BiSbS2Te, sheet
functional: r2SCAN
electron affinity (EA): 4.82 eV

zinc blende BP [F4̄3m, cubic], (110) face, 11.2 Å film
functional: PBEsol
electron affinity (EA): 5.40 eV

Al₂GaP₂As [P3m1, trigonal], (112̄0) face, 7.8 Å film
functional: PBEsol
electron affinity (EA): 4.35 eV

Sr₂AgAuBi₂ [P6̄m2, hexagonal], (112̄0) face, 9.8 Å film
functional: PBE+D4
electron affinity (EA): 3.56 eV

zinc blende InN, (110) face, 3.6 Å film
functional: PBE
electron affinity (EA): 4.29 eV
measured: InN (P63mc): electron affinity 5.8 eV

BiSb [R3m], (11-20) surface, 6.7 Å film
functional: HSE06@PBE
electron affinity (EA): 4.19 eV

BiSbSeTe₂ [P2₁/m, monoclinic], 2D form, 2 layers
functional: PBE+D3(BJ)
electron affinity (EA): 4.47 eV

HfZrO4 [Pmmn], (100) surface, 3.6 Å film
functional: PBE
electron affinity (EA): 2.50 eV

LiSbO₃ [R3̄, rhombohedral], (112̄0) face, 7.8 Å film
functional: HSE06
electron affinity (EA): 4.73 eV

wurtzite LiCl, (101̄0) face, 10.2 Å film
functional: PBE+D3(BJ)
electron affinity (EA): 1.81 eV

InAlO₃ [R3m, rhombohedral], (112̄0) face, 8.1 Å film
functional: HSE06@PBE
electron affinity (EA): 4.55 eV

beta-Ge₃N₄ [P6₃/m, hexagonal], (0001) face, 7.7 Å film
functional: PBEsol
electron affinity (EA): 5.14 eV